Computed values

## α-cristobalite SiO2(101) with 4.9 NH2 per nm², band of the antisymmetric N-H stretch of weakly hydrogen-bonded NH2 bonded to Hf and Si (one mode per cell) at the reacting site after the step N-H* + HfCl4 → N-HfCl3* + HCl, 1.6 nm² cell
rev-vdW-DF2 results
remark: such values missed their lab check in r2SCAN+rVV10; one of several forms of this termination; the product may have lower forms
harm. freq.: 3371 cm^-1